DFT results

| Crystal | Symmetry | Case | expt. | Theory | Remark | Result |
|---|---|---|---|---|---|---|
| InSb (indium antimonide) | P3m1 | Re_In defect, 1 of 18 replaced | undoped InSb (ZnS type, F-43m): band gap = 0.17 eV (298 K) | HSE06 | doubtful | computed widest gap near the Fermi level 0.413 eV; net spin moment of the cell 2 μB; largest spin moment on one atom 1.567 μB |
| La2Ti2SiO9 | C2/m | - | - | PBEsol | - | computed widest gap near the Fermi level 2.743 eV; computed gap between filled and empty levels 2.743 eV |
| double perovskite Ca2CoTeO6 | - | neutral Ca_Co defect, 40 atoms/cell | - | HSE06 | - | computed widest gap near the Fermi level 3.971 eV; computed gap between filled and empty levels 3.971 eV; net spin moment of the cell 9 μB; largest spin moment on one atom 2.708 μB |
| Cr2MnZnF8 | C2/m | neutral Va_F defect (next to 1 Cr and 1 Mn), 24 atoms/cell | - | PBEsol | not the ground state | computed widest gap near the Fermi level 0.497 eV; computed gap between filled and empty levels 0.497 eV |
| InGa3Al3As7 | R3m | - | - | HSE06 | - | computed widest gap near the Fermi level 1.106 eV; computed gap between filled and empty levels 1.106 eV |
| low-pressure magnesium boron nitride | - | Mo_Mg defect (4-fold site), 1 of 24 replaced | - | GW (G0W0 from r²SCAN) | - | computed widest gap near the Fermi level 1.996 eV; computed gap between filled and empty levels 1.996 eV |
| ordered Mg0.5Hg0.5Te | P3m1 | Ag_Mg defect, 1 of 9 replaced | - | LDA | - | computed widest gap near the Fermi level 0.382 eV; computed gap between filled and empty levels 0.000 eV |
| GaP (gallium phosphide) | P42/mnm | Se_P defect, 1 of 16 replaced | undoped GaP (phase not stated): band gap = 2.26 eV (near room temperature) | PBEsol | - | computed widest gap near the Fermi level 0.956 eV; computed gap between filled and empty levels 0.000 eV |
| InGaAl2P4 | Pmm2 | - | - | HSE06 | - | computed widest gap near the Fermi level 2.202 eV; computed gap between filled and empty levels 2.202 eV |
| Cd6SSeTe4 | P3m1 | - | - | HSE12 | - | computed widest gap near the Fermi level 1.354 eV; computed gap between filled and empty levels 1.354 eV |
| Cd4HgZn2S7 | Cm | Sb_S defect (site 3 of 7), 1 of 21 replaced | - | HSE06 | doubtful | computed widest gap near the Fermi level 0.919 eV |
| Ag3CdBi8S15 | P1 | close pair | - | HSE06 | - | computed widest gap near the Fermi level 1.175 eV; computed gap between filled and empty levels 0.000 eV |